With r2SCAN meta-GGA, we obtain for NiLaGe2 (Cmcm) a resistivity at 300 K of a square wire 8 nm wide in r2SCAN, with any correction for spin-orbit coupling of 34.9 μΩ cm, a Drude lifetime of the electrons at 300 K in r2SCAN, with any correction for spin-orbit coupling of 10.5 fs, a phonon-limited resistivity at 77 K by Ziman's formula in r2SCAN, with any correction for spin-orbit coupling of 4.28 μΩ cm, a plasma energy in r2SCAN, with any correction for spin-orbit coupling of 4.28 eV, a rise of the phonon-limited resistivity with temperature at 300 K in r2SCAN, with any correction for spin-orbit coupling of 0.356 % per K and a ratio of the highest to the lowest resistivity by direction in r2SCAN, with any correction for spin-orbit coupling of 2.08.